La2SbTe [R3m]
functional: optB88-vdW
cell volume per atom: 35.5 Å³/atom

Ag₂GeHgTe₄ [No. 82], -1.5% isotropic strain within the (001) plane
functional: B1WC
theoretical lowest direct bandgap: 0.468 eV

NbMo₄ intermetallic [No. 166], cell parameters taken from VMo₄
functional: GGA-PBEsol
D(E) averaged from about 0.2 eV below to about 0.2 eV above EF: 0.487 states/eV per atom

copper(I) tetracyanoborate (CuBC₄N₄) [No. 215], uniaxially strained by -4.5% along [001], zero transverse strain
functional: r2SCAN+D4
remark: without LO-TO splitting
highest-frequency Γ mode without LO–TO splitting: 2368 cm-1

cesium lead iridium hydride CsPbIrH₆ [No. 156]
functional: r²SCAN
average electron effective mass: 0.96 m₀

Rh2O3(II)-type gallium oxide, +1% (010) biaxial strain, out-of-plane dimension fixed
functional: HSE
theoretical energy band gap: 4.10 eV
measured: unstrained Ga2O3 (C2/m): band gap = 4.8 eV

Cd₄SSe₃ [No. 31], external pressure of 4.5 GPa
functional: HSE
maximum first-shell Cd–neighbour separation r_max: 2.600 Å
volumetric change: -7.041 %

barium thallium indium antimonide Ba₂TlInSb₂ [No. 8]
functional: rev-vdW-DF2
mh* (harmonic average over directions): 0.399 m₀
energy relative to the composition-weighted average of BaTlSb and BaInSb in their P63mc forms: 1.477 meV/atom

Rh4GaAl3 [P4/mmm]
functional: MACE-MPA-0 (machine-learned potential)
cell volume per atom: 13.6 Å³/atom

strontium magnesium tin nitride SrMg₃SnN₄ [No. 8], +2.25% isotropic strain within the (001) plane
functional: GW (G0W0@HSE06)
theoretical lowest direct bandgap: 2.428 eV

ZrPb intermetallic [No. 63]
functional: r2SCAN+SOC
remark: doubtful
mean carrier speed at the Fermi energy: 2.936 10⁵ m/s

CaRuRhP2 [I-4m2]
functional: r²SCAN
cell volume per atom: 15.8 Å³/atom